Simulation summary

DFT-r2SCAN gives a Ga atom (bonded to 4 O; 2.60 Å from the defect) at interstitial H (charge -1; as H on metal; nearest metals Ga at 1.5 Å, Ga at 2.5 Å, Ga at 2.6 Å, Zn at 3.2 Å and Ga at 3.4 Å) in amorphous InGaZnO4 of low density (5.53 g/cm³) (remark: not checked against measurements; a learned potential made the glass; usually not the lowest form at this charge; includes a lasting rearrangement of the glass; without the cell's charged background, about 0.2 eV higher per unit of positive charge; with the core hole its sign may differ) an initial-state Ga 1s core-level shift (CLS) from the mean Ga binding energy in the defect-free film of -0.20 eV and an initial-state gallium 1s core-electron binding energy minus that of the same atom without the defect of 0.15 eV.